Cd$_{2}$O$_{4}$Si (#121) by HSE06 → theoretical band gap 3.40 eV
K$_{2}$Pb$_{2}$Se$_{3}$ (#146) by PBEsol → formation energy -0.77 eV per atom
La$_{3}$Sc (#221) by r²SCAN → mean atomic volume 33.8 Å^3/atom
Au$_{2}$PbTh (#225) by r2SCAN with the coupling to phonons → Sommerfeld constant γ from r2SCAN 4.35 mJ/(mol K²)
KRbSe$_{2}$Te (#36), start: r²SCAN by G0W0 from r2SCAN → min. E$_{g}$^dir (G0W0, r2SCAN start) 2.00 eV, difference between the direct and fundamental band gaps (G0W0 from r2SCAN) 0.07 eV
Li2MgIrSi (R3m) by r²SCAN → formation energy -0.48 eV per atom
CaNb$_{2}$O$_{9}$Sr$_{3}$ (#165) by r²SCAN → electronic contribution to the dielectric constant from r2SCAN 4.18
Mo$_{2}$P$_{3}$ (#187) by a learned potential, quasi-harmonic to first order, on a structure that the potential relaxed and DFT didn't → α$_{c}$ (300 K, MLIP) 3.9 10⁻⁶/K
CaGa$_{2}$Pt$_{2}$ (#139), wavelength: 633, thickness: 10 by PBE → lowest plasma energy ħω_p over all polarisations 4.60 eV, power reflection coefficient at 633 nm 71 %, negative of the ratio of the real to the imaginary part of the permittivity at 633 nm 1.19, color coordinate L* 81, a* value 8, b* component in CIE L*a*b* color space 12
CsGaO$_{2}$ (#36) by r²SCAN → ρ 4.54 g/cm^3, signed distance to the hull of all other phases (positive above) 18 meV per atom, cohesive energy per atom 4.28 eV per atom
Li2SiSeS4 (Pnma) by r²SCAN → formation energy -0.80 eV per atom
BaIr$_{2}$ (#227) by r²SCAN → net spin moment 0.18 μB per atom
HfSiW (#62) by r²SCAN → net spin moment 0.00 μB per atom
Bi$_{2}$Pd$_{2}$Sb (#160) by r²SCAN → formation energy -0.26 eV per atom
NaCa3N (R3m) by PBEsol → ρ$_{el}$-ph (T = 300 K, lowest-resistivity direction) 7.42 μΩ·cm, ratio of the resistivity along the least conductive direction to that along the most conductive 26.71, phonon-limited electrical resistivity at 77 K from the Ziman formula 1.75 μΩ·cm, temperature coefficient of the phonon-limited resistivity at 300 K 0.37 % per K, Drude scattering time τ at 300 K 50.7 fs, unscreened plasma energy ħω_p calculated with the PBEsol functional 2.97 eV
CdPd$_{3}$Tl$_{2}$ (#191) by PBEsol → ρ$_{el}$-ph (T = 300 K, lowest-resistivity direction) 5.85 μΩ·cm, ratio of the resistivity along the least conductive direction to that along the most conductive 4.07, line resistivity at 8 nm linewidth and 300 K (square cross-section) 13.9 μΩ·cm
Cs$_{2}$F$_{6}$LiTl (#166) by r²SCAN → ρ 5.62 g/cm^3, signed distance to the hull of all other phases (positive above) 16 meV per atom, cohesive energy per atom 3.71 eV per atom
BiCl$_{6}$CuNa$_{2}$ (#146) by r2SCAN, for one domain at 0 K → unsigned longitudinal piezoelectric modulus d in the c direction 16.5 pC/N
CeS2 (Fm-3m) by r2SCAN, quasi-harmonic to first order → mean linear thermal expansion coefficient at 300 K from r2SCAN 11.6 10⁻⁶/K, r²SCAN mean coefficient of linear thermal expansion (CLTE) between 300 and 1000 K 12.2 10⁻⁶/K, Grüneisen γ (300 K, r²SCAN) 1.72
Cs$_{2}$F$_{6}$NaRh (#225) by r2SCAN+rVV10 → net spin moment 0.00 μB per atom
BPS$_{4}$ (#23) by r2SCAN+rVV10 → electron band mass 1.04 mₑ
CoSiSr (#129) by r2SCAN+rVV10 → energy cost of exfoliation per unit area (ΔE$_{exf}$) 56.3 meV Å⁻², exfoliation energy excluding the vdW contribution 46.2 meV Å⁻²
CaAl2Si2 (P-3m1) by PBEsol → net spin moment 0.00 μB per atom
BaS$_{2}$Sb$_{2}$Se$_{2}$ (#2) by r²SCAN → electronic dielectric constant 7.96, lowest optical phonon frequency at Γ 22 cm-1, top of the phonon spectrum at Γ with the LO–TO correction applied 388 cm-1